Q: What does ωB97X-D3(BJ) give for the reactant complex of the gas-phase addition Nb((CH3)3CN)(N(CH3)2)3 + CH3OH → Nb((CH3)3CNH)(N(CH3)2)3(CH3O) (singlet)?
A: The interatomic distance R(H-O) for the bond cleaved during the reaction is 0.98 Å, the Mayer bond order of the H–O bond broken in the reaction is 0.93, the d(Nb–O) for the bond formed by the reaction is 3.75 Å, the Mayer bond order of the Nb–O bond formed in the reaction is 0.04, the d(H–N) for the bond formed by the reaction is 2.03 Å and the Mayer bond order of the H–N bond formed in the reaction is 0.05.

Q: What does rev-vdW-DF2 give for the band of the bend of OH bonded to two Zr (the highest in wavenumber of 4 such; 3 modes per cell) at the reacting site before the step O-H* + SiMe3(NMe2) → O-SiMe3* + HNMe2 on hydroxyl-covered monoclinic ZrO2(001) with 7.5 bridged OH groups per nm² (A_cell = 1.1 nm²) (remark: not checked against measurements)?
A: The infrared intensity per cell for polarization perpendicular to the surface is 4.1 km/mol.